{"compound": "bare Ta(110)", "system": "ordered monolayer of the phosphonic acid C12H24F3O3P (R-PO(OH)2 → RPO3H* + ½ H2, R = 12,12,12-trifluorododecyl), 3.72 molecules per nm², 2 per cell", "method": "rev-vdW-DF2", "remark": "this kind of calculation missed its lab check; such tilts were far too large", "average inclination of the tails to the substrate normal [°]": 47.5}